Computed values

optPBE-vdW predicts that Pt4Zn3Al (I4/mmm) has an atomic volume of 14.8 Å³ per atom.